Crystal & Space group & Case & Method & Remark & Surface energy σ [J/m²] \\
\hline
Al2Ca4Si2O11(110) slab & C2 & - & r2SCAN & - & 1.40 \\
Ga3RhSc(001) slab & Pnma & - & r2SCAN & - & 1.37 \\
AlV4C3 MAX phase(0001) slab & - & - & r2SCAN & - & 2.43 \\
HgCuAgGeS4(001) slab & I-4 & - & r2SCAN & may be polar & 0.93 \\
Zn3MgTe4(001) slab & I-42m & - & r²SCAN+rVV10 & - & 0.52 \\
Fe7Co2 & P-3m1 & (11-21) surface & r2SCAN & - & 2.79 \\
IrZr2(211) slab & I4/mcm & - & r2SCAN & - & 1.89 \\
Ni3Sn-type AlLa3(10-10) slab & P63/mmc & - & r2SCAN & - & 0.79 \\
Cu13Pd3(011) slab & Amm2 & - & r2SCAN & - & 1.78 \\
PtAgAsS2(010) slab & Cmc21 & - & r²SCAN+rVV10 & - & 0.75 \\
Ga2GeO5(101) slab & P-1 & - & r²SCAN+rVV10 & - & 1.31 \\
Mg6SiO8(100) slab & Fm-3m & - & r2SCAN & - & 1.04 \\
Mg2Ge3O8(210) slab & P4332 & - & r2SCAN & - & 1.33 \\
AlIn3Sb4(310) slab & P-43m & - & r²SCAN+rVV10 & - & 0.68 \\
Be2MgN2(0001) slab & P-3m1 & - & r2SCAN & - & 1.46 \\
Mo2W(115) slab & Fmmm & - & r2SCAN & - & 3.36 \\